| formula | space group | case | functional | remark | result |
|---|---|---|---|---|---|
| H abstraction from CH3CH(CH3)OH* forming CH3C(CH3)OH* and H* on Ir(111) functionalized with 3.1 acac per nm² | - | 1.61 nm² cell, acac: acetylacetonate | harmonic transition-state theory on r2SCAN+rVV10//rev-vdW-DF2 | the same calculation in rev-vdW-DF2 missed its lab check on clean surfaces' barriers; the layer has a lower arrangement that the search missed; the layer rearranges into a higher form than its reference, and a lower one may exist; the search may have missed a lower arrangement of the layer; a lower path, on which other bonds change too, may exist; the barrier may be too low, as DFT didn't follow the whole path; may be too fast, as any rise to the separated fragments isn't counted | log10 of the rate constant of the forward reaction in s⁻¹ at 200 °C -6.9; log10 of the rate constant of the forward reaction in s⁻¹ at 300 °C -3.4; log10 of the rate constant of the forward reaction in s⁻¹ at 400 °C -1.0; log10 of the reactive sticking coefficient at 300 °C, neglecting site blocking by the layer -15.0 |
| an antiparallel bilayer of MgBr2 in AbC AcB stacking | - | sites lettered from the bottom, anions in capitals | LDA | not checked against measurements | distance from the top atomic plane of the lower layer to the bottom atomic plane of the upper layer 3.138 angstrom; electrostatic potential jump from the vacuum below to the vacuum above 0.3 mV; interlayer C-mode frequency (rigid-layer approximation) 14.9 cm^-1; layer-breathing mode (LBM) frequency for rigid layers 31.8 cm^-1; change in average atomic-site electrostatic potential from the bottom layer to the top layer -0.4 mV |
| HfO2 | #29 | S incorporated on the O sublattice next to a vacant O site, most stable configuration on the diffusion path | PBEsol | a rival form or path lies close; not checked against measurements | defect relaxation volume for q = 0 5.9 Å3 |
| MgO | - | Li incorporated on the Mg sublattice next to Sc incorporated on the Mg sublattice, charge +1, spin 1/2, about Cs symmetry, nucleus: Mg with 6 O at 2.01 to 2.21 Å, 2.21 Å from the atom with the most spin | r2SCAN on HSE06 geometries | HSE06, which gave the structure, may spread the hole too far; the isotropic part lacks core polarization | ²⁵Mg Fermi contact term a_iso 3.65 MHz; b(²⁵Mg) = (A∥ − a)/2 -0.41 MHz |
| a-InGaZnO (In:Ga:Zn = 2:1:1) | - | O atom (bonded to 4 In; 2.92 Å from the defect) at an O vacancy with one H 2.2 Å away (charge -1; as H on metal; the missing O was bonded to 1 In and 2 Ga; the metals nearest to the vacant site are Ga at 1.0 Å, Ga at 1.8 Å, In at 2.7 Å, In at 3.0 Å and Zn at 3.4 Å) | r2SCAN | not checked against measurements; a learned potential made the glass; metals trap two of the electrons, and in HSE06 such forms are almost never as stable as charge +1; without the cell's charged background, about 0.2 eV higher per unit of positive charge; with the core hole its sign may differ | initial-state O 1s core-level shift (CLS) from the mean O binding energy in the defect-free film 0.03 eV; initial-state oxygen 1s core-electron binding energy minus that of the same atom without the defect -0.23 eV |
| a free-standing (-111) film of 6 cation layers cut from monoclinic (P21/c) HfO2 | - | with 2 H2O taken up on each face, doped with 1 La for Hf and 1 interstitial H per 44 Å² cell, dopants in the outermost cation layer | LDA on r2SCAN+rVV10 geometries | not checked against measurements | solution energy with chemical potentials set by H2O, hexagonal La2O3 and monoclinic HfO2 -0.855 eV per La |
| splitting of surface-bound IrF6 into surface-bound IrF5 and F on the Al/Ir-terminated (110) face of IrAl already carrying 2.9 CH3CH(CH2)CH3 adsorbates per square nanometer | - | simulation cell of 1.02 nm² in the surface plane | rev-vdW-DF2 | - | length of the breaking Ir-F bond in the transition state 2.79 angstrom; magnitude of the TS imaginary frequency with the slab atoms held fixed 52 cm^-1; net Bader charge on the adsorbate in the activated complex -2.43 e; ZPE correction to Ea,fwd -0.01 eV |
| reaction of Al(CH3)I2 with HI to form AlI3 and CH4 in the gas phase | - | - | transition-state theory with Eckart tunneling on PW6B95-D3(BJ)//ωB97X-D3(BJ) | the same calculation in ωB97M-V missed its lab check on rates | log10 rate constant (cm3 molecule-1 s-1, 100 °C, high-P limit) -16.7; log10 rate constant (cm3 molecule-1 s-1, 200 °C, high-P limit) -16.1; log10 rate constant (cm3 molecule-1 s-1, 300 °C, high-P limit) -15.7; log10 rate constant (cm3 molecule-1 s-1, 400 °C, high-P limit) -15.5 |
| GaP | - | Ru incorporated on the Ga sublattice, charge -1, spin 1, about C3v symmetry, nucleus: P with 1 Ru at 2.30 Å and 3 Ga at 2.33 to 2.37 Å, 2.3 Å from the atom with the most spin, mean of 3 alike | PBEsol on HSE06 geometries | the ground state is unsure | ∫(ρ↑ − ρ↓) dV over the atom's Voronoi cell 0.133 electrons |
| bare Si0.5Ge0.5(100), with buckled dimers (p(2×2)) | - | Si atom (bonded to 2 N and 2 C) of intact adsorbed SiMe2(NMe2)2, coverage 0.82 per nm² | PBEsol ΔSCF on r2SCAN+rVV10 geometries | not checked against measurements; one random arrangement of the alloy; at best metastable, as a reacted form is lower | Si 2p3/2 core-level shift relative to Si bonded to 2 N and 2 C in gas-phase SiMe2(NMe2)2 0.73 eV |
| amorphous gallium zinc oxide with an atomic Ga:Zn ratio of 1:1 | - | Ga atom (bonded to 4 O; 3.63 Å from the defect) at an O vacancy holding one H (charge +1; as H on metal; the missing O was bonded to 1 Ga and 2 Zn; nearest metals Zn at 2.0 Å, Ga at 2.1 Å, Zn at 2.3 Å, Ga at 2.9 Å and Ga at 3.2 Å) | r2SCAN | not checked against measurements; a learned potential made the glass; without the cell's charged background, about 0.2 eV higher per unit of positive charge; with the core hole its sign may differ | initial-state Ga 1s core-level shift (CLS) from the mean Ga binding energy in the defect-free film 0.41 eV; initial-state gallium 1s core-electron binding energy minus that of the same atom without the defect 0.36 eV |
| elementary step SiH4(ads) + Cl(ads) → SiH3(ads) + HCl(ads) on tetragonal WSi2(112) (Si termination) precovered with 8.0 Cl nm⁻² | - | simulation cell of 1.24 nm² in the surface plane | rev-vdW-DF2 | this method missed its lab check on clean surfaces' barriers; the surface itself rearranges; the layer rearranges into a lower form than its reference; the layer has a lower arrangement that the search missed; the barrier may be too high, as the path starts above the reactants' lowest state; the layer rearranges into a higher form than its reference, and a lower one may exist; may include a further rebuilding of the surface | E_act vs. separately adsorbed reactants 1.97 eV |